Compound; Case; Functional; Remark; C_Q (e²qQ/h) of ⁶⁷Zn [MHz]
amorphous Ga-Zn oxide (Ga:Zn = 1:2); "Zn atom (bonded to 4 O; 3.70 Å from the defect) at an O vacancy with one H 2.1 Å away (charge +1; as H on metal; the missing O was bonded to 3 Ga; the metals nearest to the vacant site are Ga at 1.9 Å, Ga at 2.2 Å, Ga at 2.4 Å, Zn at 2.6 Å and Zn at 2.7 Å)"; LAK on r²SCAN geometries; "such values missed their lab check; a learned potential made the glass"; 18.8
amorphous Ga-Zn oxide (Ga:Zn = 1:5); "Zn atom (bonded to 4 O; 3.60 Å from the defect) at an O vacancy holding one H (charge +1; as H on metal; the missing O was bonded to 1 Ga and 2 Zn; nearest metals Ga at 1.8 Å, Zn at 1.9 Å, Zn at 2.4 Å, Zn at 3.3 Å and Zn at 3.6 Å)"; HSE06 on r²SCAN geometries; "such values missed their lab check; a learned potential made the glass"; 17.3
amorphous InZnO_x (In/Zn = 1/5); "Zn atom (bonded to 4 O; 2.74 Å from the defect) at interstitial H (charge +1; as a hydroxyl; nearest metals Zn at 2.4 Å, Zn at 2.4 Å, Zn at 2.5 Å, In at 2.7 Å and Zn at 2.7 Å)"; LAK on r²SCAN geometries; "such values missed their lab check; a learned potential made the glass"; 13.0